At the LAK on r²SCAN geometries level, an O atom (bonded to 1 In, 1 Ga and 2 Zn; to 1 Ga and 2 Zn without the defect; 3.94 Å from the defect) at an O vacancy (charge 0; the missing O was bonded to 3 Ga; nearest metals Ga at 1.7 Å, Ga at 1.9 Å, Ga at 2.4 Å, Ga at 2.8 Å and Zn at 3.3 Å) in melt-quenched amorphous InGaZnO4 (quench rate 3 K/ps) (remark: such values missed their lab check; a learned potential made the glass; the sign means little, as η is near 1) shows a ¹⁷O quadrupolar coupling constant C_Q of 1.98 MHz.
At the r²SCAN level, an O atom (bonded to 2 In, 1 Ga and 1 Zn at 1.83 to 2.31 Å) in In-Ga-Zn oxide (amorphous, 2:1:1 metal atomic ratio) (defect-free, quenched sample 3) (remark: such values missed their lab check; a learned potential made the glass) shows a ¹⁷O quadrupolar coupling constant C_Q of 3.05 MHz and a quadrupolar asymmetry parameter ηQ of 0.89.
According to r²SCAN, an O atom (neighbours In at 2.05 Å (which has 4 O), In at 2.12 Å (6 O), In at 2.20 Å (5 O); 2.12 Å from the defect) at an O vacancy (charge +2; the missing O was bonded to 4 In; nearest metals In at 2.2 Å, In at 2.5 Å, In at 2.9 Å, In at 3.0 Å and In at 3.6 Å) in In2O3 (amorphous) (remark: such values missed their lab check; a learned potential made the glass) has a ¹⁷O quadrupolar coupling constant C_Q of -2.44 MHz and a quadrupolar asymmetry parameter ηQ of 0.50.
According to LAK on r²SCAN geometries, an O atom (bonded to 1 In, 1 Ga and 1 Zn; 3.23 Å from the defect) at interstitial H (charge -1; as H on metal; nearest metals Ga at 1.6 Å, Ga at 2.4 Å, Zn at 2.4 Å, Zn at 2.9 Å and In at 3.2 Å) in amorphous In-Ga-Zn oxide (In:Ga:Zn = 5:1:6) (remark: such values missed their lab check; a learned potential made the glass; usually not the lowest form at this charge) has a ¹⁷O quadrupolar coupling constant C_Q of 4.54 MHz.
According to r²SCAN, an O atom (bonded to 3 Zn; 3.23 Å from the defect) at interstitial H (charge -1; as H on metal; nearest metals Ga at 1.6 Å, Zn at 1.9 Å, Zn at 2.6 Å, Ga at 2.7 Å and Ga at 3.1 Å) in In-Ga-Zn oxide (amorphous, 1:3:6 metal atomic ratio) (remark: such values missed their lab check; a learned potential made the glass; usually not the lowest form at this charge) has a ¹⁷O quadrupolar coupling constant C_Q of 4.75 MHz and a quadrupolar asymmetry parameter ηQ of 0.46.
At the HSE06 on r²SCAN geometries level, an O atom (of a hydroxyl; neighbours In at 2.25 Å (which has 6 O), Ga at 2.28 Å (5 O), In at 2.29 Å (4 O); H at 1.003 Å; 1.0 Å from the defect) at interstitial H (charge -1; as a hydroxyl; nearest metals In at 2.6 Å, In at 2.6 Å, In at 2.7 Å, Ga at 2.8 Å and Ga at 2.9 Å) in amorphous In-Ga-O with In:Ga = 3:1 (remark: such values missed their lab check; a learned potential made the glass; it may ionize in a larger cell; metals trap two of the electrons, and in HSE06 such forms are almost never as stable as charge +1) shows a ¹⁷O quadrupolar coupling constant C_Q of 4.92 MHz and a quadrupolar asymmetry parameter ηQ of 0.64.
At the LAK on r²SCAN geometries level, an O atom (bonded to 2 In and 3 Zn at 1.95 to 2.52 Å) in amorphous In-Zn-O with In:Zn = 1:5 (defect-free, quenched sample 1) (remark: such values missed their lab check; a learned potential made the glass) shows a ¹⁷O quadrupolar coupling constant C_Q of -1.65 MHz.
According to r²SCAN with semicore states, an O atom (bonded to 3 In at 2.06 to 2.10 Å) in In-Ga-Zn oxide (amorphous, 2:2:1 metal atomic ratio) (defect-free, quenched sample 1) (remark: such values missed their lab check; a learned potential made the glass) has a ¹⁷O quadrupolar coupling constant C_Q of 4.91 MHz.